Calculated properties

At the GFN1-xTB (tight binding) level, Ge2 Sn1 (#156) shows an average volume per atom of 27 Å³/atom.

According to PBE, Ni1 Pd1 Si2 (#11) ((001) biaxial strain, ε = +1.5%) has an average volume per atom of 14 Å³/atom.

At the PBEsol level, elpasolite (dipotassium sodium hexafluoroaluminate) (remark: doubtful) shows a directionally averaged hole effective mass (harmonic mean) of 4.175 m_0.

According to PBEsol, yttrium tantalate (#4) ((001) biaxial strain, ε = +2%) has a directionally averaged hole effective mass (harmonic mean) of 2.381 m_0 and a direction-averaged in-plane stress σ_ip (positive for tension) of 6.882 GPa.